We ran GGA-PBEsol on PtCu3Al4 (space group P4/mmm) and found that its volume is 13.4 Å³/atom.

We ran r2SCAN meta-GGA on KLuSe2 (space group P-3m1) and found that its volume is 28.2 Å³/atom.

We ran optB86b-vdW on Na2LaScSeS3 (space group Pm) (+2% biaxial strain in the (010) plane) and found that its volume is 23.9 Å³/atom.

We ran MACE-MPA-0 (machine-learned potential) on SrZn2GaSi (space group I4mm) (+0.8% uniaxial strain along [100]) and found that its volume is 20.2 Å³/atom.